Computed values

## TaVN2 (#44), (1 0 0) slab, 8.5 Å film
LDA results
remark: doubtful: it includes the strain energy of another functional's geometry
surface energy: 3.6 J m-2

## CdInAlO4 (#160), V_O (q = 0) (site 1 of 4), 28-atom cell
PBE results
theoretical width of the largest electronic gap close to E_F: 1.339 eV
theoretical HOMO-LUMO gap: 1.339 eV

## cuprite cuprous oxide, (1 1 1) slab, 9.8 Å film
HSE03 results
electron affinity: 3.9 eV
experiment: Cu2O (cuprite, Pn-3m): electron affinity 3.1 eV (300 K, approximate)

## Zr3Cu2Zn (#227)
PBEsol results
D(E) averaged from about 0.4 eV below to about 0.4 eV above E_F: 1.003 states/eV per atom